First-principles data

| Formula | Space group | Case | Theory | Result |
|---|---|---|---|---|
| CsMnI3 | P63/mmc | +1% biaxial strain in the (0001) plane | r2SCAN meta-GGA | computed band gap Eg 2.83 eV |
| Mn6ZnGeC2 | P4/mmm | +1% uniaxial strain along [001] | DFT (PBE) | net spin moment 0.78 μB per atom |